GW (G₀W₀@PBE) gives AlInN2 [P3m1, trigonal] a calculated energy gap of 1.45 eV. In experiments on Al0.5In0.5N (alloy, wurtzite, P63mc), the optical gap is 2.56 eV (film, sputtered on sapphire, degenerate n-type 10^20-10^21 cm-3, Burstein-Moss shifted).

PBEsol predicts that Si3N2O3 [Cmc21, orthorhombic] has an E_form of -1.87 eV per atom.

PET-OMat-S (machine-learned potential) gives Ta3C2Si [P63/mmc, hexagonal] (-0.5% biaxial strain in the (0001) plane) a volume per atom of 12.9 Å³ per atom.

PET-OMAD-S (machine-learned potential) gives Ta4BC [P4/nbm] a shear modulus (VRH average) of 146.2 GPa, a polycrystalline Young's modulus (Hill) of 368.8 GPa, a max. Γ phonon freq. (computed cell) of 574.3 1/cm, a total energy with respect to the I422-ordered phase of -1.326 meV per atom, a VRH Poisson's ratio of 0.261 and an aggregate compressional wave velocity VP of 5.336 km s⁻¹.

r²SCAN gives B2NP [C2/m, monoclinic] a harmonic mean of the directional hole effective masses of 0.549 m0.

SevenNet-l3i5 (machine-learned potential) gives NbTaO5 [P2/m, monoclinic] a volume per atom of 14.3 Å³ per atom.

MACE-MPA-0 (machine-learned potential) gives CuCo3 [Cmmm] a shear modulus (VRH average) of 91.00 GPa, a polycrystalline Young's modulus (Hill) of 236.5 GPa, a VRH Poisson's ratio of 0.300, an aggregate compressional wave velocity VP of 5.968 km s⁻¹, an isotropic aggregate VS of 3.192 km s⁻¹ and a ΘD (elastic) of 474.8 K.

LAK predicts that MoW3O12 [P4/mmm, tetragonal] (remark: doubtful) has a harmonic mean of the directional hole effective masses of 1.739 m0.